Within WC, orthorhombic ruthenium diboride ([001], [100] shear strain component = +0.75%) is found to have a D(E) averaged from about 0.2 eV below to about 0.2 eV above E_F of 0.213 states/eV per atom.
anti-ThCr2Si2-type Gd2BiO2 ([001] axis strained uniaxially by +0.5%) was studied in HSE06 hybrid DFT, where its volume per atom equals 21 A^3/atom.
Within DD-RSH-CAM, Mg2ZnCdPt2O8 (Imm2) (+0.5% uniaxial strain along [010]) is found to have a calculated band gap of 4.0 eV.
Within GGA-PBEsol, ScIrCu (Cmcm, no. 63) is found to have a D(E) averaged from about 0.2 eV below to about 0.2 eV above E_F of 0.521 states/eV per atom, an isotropic shear modulus μ (Hill approximation) of 55.26 GPa, a Hill-averaged Young's modulus of 148.6 GPa, a Poisson's ratio (Voigt–Reuss–Hill average) of 0.345, a v_L (polycrystal) of 4.687 km s⁻¹ and a transverse sound velocity v_t of the polycrystalline aggregate of 2.280 km s⁻¹.
Measurements on Si0.5Ge0.5 (alloy, amorphous) find an optical gap of 1.45 eV (film, hydrogenated a-Si,Ge:H, about 50 at.% Ge, glow discharge, Tauc plot). zinc-blende SiGe was studied in DD-r²SCANH, where its calculated band gap equals 1.1 eV.
BaSn2N2 (R-3m) was studied in rev-vdW-DF2, where its softest optical mode frequency at q = 0 (negative if unstable) equals 64.13 cm-1.
InGa5P5Sb (P3m1, no. 156) was studied in GGA-PBEsol, where its formation energy from the elements equals -0.3 eV/atom.
AuLiCuPSe4 (I-4, no. 82) was studied in SCAN0, where its calculated band gap equals 2.3 eV.
Within GGA-PBEsol, Ti2Sn3C5 (R3m, no. 160) is found to have a static dielectric constant of 20.
Within PBEsol+D3(BJ)-ATM, K4TeSe (P4/mmm, no. 123) (remark: without LO-TO splitting) is found to have a highest phonon wavenumber at q = 0 (without LO–TO splitting) of 155 cm-1.
Within GGA-PBEsol, NbWIrCu (Pmm2) is found to have a bulk modulus B_0 of 269 GPa.
Within r²SCAN+rVV10, Cs2NiPdCoS4 (C2/m) is found to have a calculated band gap of 0.7 eV.
Within r2SCAN meta-GGA, Hf2RuN3 (I4/mmm, no. 139) is found to have a D(E) averaged from about 0.2 eV below to about 0.2 eV above E_F of 0.216 states/eV per atom, a polarization-averaged intraband plasma energy of 5.326 eV, an intraband plasma energy for polarisation parallel to the basal plane of 6.362 eV, an intraband plasma frequency ω_p (E ∥ c) of 2.034 eV, a ⟨ρλ⟩ (orientational average) of 14.41 10⁻¹⁶ Ω m² and a ρ_0λ within the basal plane of 10.28 10⁻¹⁶ Ω m².
Within PET-OMAD-S (machine-learned potential), LiSc2In (Cmcm) is found to have a formation energy from the elements of -0.3 eV/atom.
Within HSE06 hybrid DFT, InGaAl2Sb4 (Cm, no. 8) is found to have a v_L (polycrystal) of 4.344 km s⁻¹, a transverse sound velocity v_t of the polycrystalline aggregate of 2.493 km s⁻¹ and a Debye temperature derived from elastic moduli of 263.6 K.
Within r2SCAN meta-GGA, MgY3Si2 (P4/mmm, no. 123) is found to have a D(E) averaged from about 0.4 eV below to about 0.4 eV above E_F of 0.776 states/eV per atom and a maximum zone-centre vibrational frequency of the computational cell of 237.1 cm-1.